Calculated properties

Calculations on HfWMo2Te8 in C2 with rVV10 (remark: doubtful: the cell and its end members may not have kept one structure) yield a formation energy referenced to the Cmm2 phases of WMoTe4 and HfMoTe4 of 18.87 meV/atom.